Calculated properties

Ta2N in P-3m1, randomly placed H atoms on N sites, 3.0 per 100 lattice sites, or 9% of the N sites, atoms at rest, averaged over directions; PBEsol + Kubo-Greenwood (remark: not checked against measurements); ρ0: 38.6 uOhm cm; ρ_res/c (c = defect concentration): 13 μΩ cm per % of sites
one Ir atom on free-standing pristine monolayer GaSe; r2SCAN+rVV10 (remark: not checked against measurements; may not be converged; assumes that the spin changes freely); barrier to cross the sheet from its most stable binding site: 4.30 eV